Simulation summary

With HSE06@PBE, we obtain for SnZnO2 (P4mm) (at 3 GPa) a calculated direct gap E<sub>g</sub>,dir of 1.567 eV.

With PET-OMat-S (machine-learned potential), we obtain for CuAu-type In<sub>0.5</sub>Ga<sub>0.5</sub>As a frequency of the lowest Γ-point optical mode (negative values denote imaginary frequencies) of 53.63 cm⁻¹.

With DFT-PBEsol, we obtain for Pb<sub>4</sub>SnTe<sub>5</sub> (#12) a calculated direct gap E<sub>g</sub>,dir of 0.440 eV. Experimentally, Pb0.8Sn0.2Te (alloy, Fm-3m) has a band gap of 0.21 eV (300 K, p-type, electrolyte contact, near-surface region, capacitance-voltage extrapolation).

Calculations on high-temperature clinoenstatite (MgSiO<sub>3</sub>) with DFT-r2SCAN yield a calculated E<sub>gap</sub> of 5.3 eV. In experiments on MgSiO3 (enstatite, Pbca), the band gap is 8.8 eV (300 K, normal-incidence specular reflectance).

Calculations on VNbCN (#156) (biaxially strained by -1.5% in the (11-20) plane) with DFT-PBE yield a density of states within about 0.2 eV of the Fermi energy of 0.529 states/eV per atom, an average electron speed at the Fermi level of 3.536 10⁵ m/s, a strain energy E<sub>s</sub> of 9.383 meV/atom and a mean in-plane stress σ<sub>∥</sub> (positive = tensile) of -10.04 GPa.

Calculations on CaPbTi<sub>2</sub>O<sub>6</sub> (#121) with MACE-MPA-0 (machine-learned potential) yield a V/N of 12 Å³ per atom.

Calculations on a sheet of Pb2SSe with WC (remark: doubtful) yield an EA of 3.2 eV.

Calculations on TiMoN (#160) with DFT (LDA) yield a density of states within about 0.2 eV of the Fermi energy of 0.582 states/eV per atom and an average electron speed at the Fermi level of 3.596 10⁵ m/s.

Calculations on rock-salt TaC (under 3 GPa pressure) with RPBE yield a density of states within about 0.2 eV of the Fermi energy of 0.318 states/eV per atom and an average electron speed at the Fermi level of 9.532 10⁵ m/s.

With PET-OMat-S (machine-learned potential), we obtain for RuV<sub>2</sub>WO<sub>10</sub> (#31) (biaxially strained by +2% in the (001) plane) a V/N of 17 Å³ per atom.

Calculations on Ga<sub>3</sub>AlPAs<sub>3</sub> (#160) (biaxially strained by +1% in the (0001) plane) with DFT-PBEsol yield an average electron effective mass of 0.06 m_e.

Calculations on In<sub>2</sub>GaAlN<sub>4</sub> (#156) (under 12 GPa pressure) with HSE06@PBE yield a calculated E<sub>gap</sub> of 1.8 eV.

With DFT-r2SCAN, we obtain for RbKSe<sub>3</sub> (#36) (keeping the RbKS<sub>3</sub> lattice) a hole conductivity effective mass (directional harmonic mean) of 1.329 m_e.

With PBE+D3, we obtain for ordered In<sub>0.5</sub>Al<sub>0.5</sub>N (#8) a calculated E<sub>gap</sub> of 1.3 eV. Experiment gives In0.5Al0.5N (alloy, wurtzite, P63mc) an optical gap of 2.56 eV (film, sputtered on sapphire, degenerate n-type 10^20-10^21 cm-3, Burstein-Moss shifted).

With DFT-PBEsol, we obtain for ScBiAl2O6 (P4/mmm) (remark: without LO-TO splitting) a maximum zone-center phonon frequency (no LO-TO splitting) of 808 cm⁻¹.

With SCAN, we obtain for YAlN<sub>2</sub> (#123) an average electron effective mass of 0.12 m_e.

Calculations on a sheet of Ge2SSe (+4% uniaxial strain along a shortest lattice vector) with rev-vdW-DF2 yield an IP of 4.7 eV.

Calculations on ZrPbS (P4/nmm) (at 1.5 GPa) with optB88-vdW yield a calculated E<sub>gap</sub> of 0.0 eV.

With WC, we obtain for Fe<sub>2</sub>Sb (#129) (keeping the Fe<sub>2</sub>As lattice) a magnetization M of 1.0 μ_B/atom.

With DFT-PBE, we obtain for Ga4SeS3 (P3m1) (+1.5% biaxial strain in the (0001) plane, other dimensions held) a hole conductivity effective mass (directional harmonic mean) of 0.328 m_e.

With PET-MAD-S 1.6+D3(BJ) (machine-learned potential), we obtain for In3TeSeS (Cm) ((100) biaxial strain, ε = +1%) a strain energy E<sub>s</sub> of 0.848 meV/atom and a mean in-plane stress σ<sub>∥</sub> (positive = tensile) of 0.423 GPa.

Calculations on Pt<sub>2</sub>LiIn (#123) (keeping the Pt<sub>2</sub>CuIn lattice) with DFT-r2SCAN yield a calculated E<sub>gap</sub> of 0.0 eV.

With DFT-PBEsol, we obtain for γ-MoC (#187) a density of states within about 0.2 eV of the Fermi energy of 0.208 states/eV per atom and an average electron speed at the Fermi level of 5.731 10⁵ m/s.

With MACE-MPA-0 (machine-learned potential), we obtain for SnGeSi2O8 (P3) (+1.6% biaxial strain in the (0001) plane) a strain energy E<sub>s</sub> of 1.701 meV/atom and a mean in-plane stress σ<sub>∥</sub> (positive = tensile) of 0.924 GPa.

Calculations on Hf<sub>3</sub>Zr<sub>4</sub>Sn (#25) (under uniaxial strain of +4.5% in the [001] direction) with MACE-MPA-0 (machine-learned potential) yield a V/N of 23 Å³ per atom.

With DFT-PBE, we obtain for Si<sub>3</sub>P<sub>4</sub> (#176) (under 4 GPa pressure) a (V − V<sub>0</sub>)/V<sub>0</sub> of -4.723 %.

With DFT (LDA), we obtain for Y<sub>3</sub>BiO<sub>4</sub>Se<sub>2</sub> (#38) (biaxially strained by +1% in the (010) plane) an average electron effective mass of 0.99 m_e.

With DFT-PBEsol, we obtain for NbMoPt<sub>2</sub> (#6) (biaxially strained by +2% in the (001) plane) a V/N of 16 Å³ per atom.

Calculations on InGa<sub>3</sub>As<sub>2</sub>Sb<sub>2</sub> (#35) with DFT-PBE yield a V/N of 28 Å³ per atom.

With DFT-PBE, we obtain for Nb<sub>3</sub>NiZn (#107) (under uniaxial strain of +1.6% in the [100] direction) a unit-cell parameter c of 14.69 angstrom, a density ρ of 8.338 g/cm3, an average distance from each atom to its closest neighbor of 2.724 angstrom, a shortest center-to-vertex distance in the Ni coordination polyhedron of 2.665 angstrom, a maximum distance from Ni to its first-shell neighbors of 3.345 angstrom and a mean transverse strain ε<sub>trans</sub> of -0.581 %.

Calculations on Ag<sub>2</sub>GaVTe<sub>4</sub> (#82) (under uniaxial strain of +1% in the [001] direction) with SevenNet-0 (machine-learned potential) yield a strain energy E<sub>s</sub> of 0.182 meV/atom and a longitudinal stress in uniaxial tension (+) or compression (−) of 0.182 GPa.

Calculations on NbW2MoSe8 (Pmm2) (+3% uniaxial strain along [001]) with GFN1-xTB (tight binding) yield a density of states within about 0.4 eV of the Fermi energy of 0.302 states/eV per atom, a strain energy E<sub>s</sub> of 6.939 meV/atom and a longitudinal stress in uniaxial tension (+) or compression (−) of 3.791 GPa.